First-principles data

r2SCAN meta-GGA run on LaSi2TaO8 (space group I-4m2), neutral lanthanum-site vacancy (V_La), 48-atom cell finished: mean radial displacement of the defect's first coordination shell (positive outward) = -0.034 angstrom, displacement d_max of the most displaced host atom = 0.167 angstrom